Simulation summary

Crystal  Symmetry  Theory  Result
Rb2ZnCl4  Pnma  r2SCAN and r2SCAN+rVV10  clamped-ion dielectric permittivity ε(∞) 2.55; ionic permittivity 5.81; refr. index 1.60; refractive index anisotropy (Δn) 0.022; sub-gap reflectivity R 0.053; electronic polarizability 16.7 Å³ per formula unit
BaAl(BO3)F2  No. 176  HSE06 hybrid DFT  clamped-ion dielectric permittivity ε(∞) 2.61; refr. index 1.61; refractive index anisotropy (Δn) 0.040; sub-gap reflectivity R 0.055; electronic polarizability 8.07 Å³ per formula unit
C8H16Au2N8Zn  No. 12  HSE06 hybrid DFT  clamped-ion dielectric permittivity ε(∞) 3.09; refr. index 1.76; refractive index anisotropy (Δn) 0.229; sub-gap reflectivity R 0.076; electronic polarizability 35.1 Å³ per formula unit
PtOF2  No. 29  r2SCAN and r2SCAN+rVV10  clamped-ion dielectric permittivity ε(∞) 5.63; ionic permittivity 1.38; refr. index 2.37; refractive index anisotropy (Δn) 0.577; sub-gap reflectivity R 0.166; electronic polarizability 6.55 Å³ per formula unit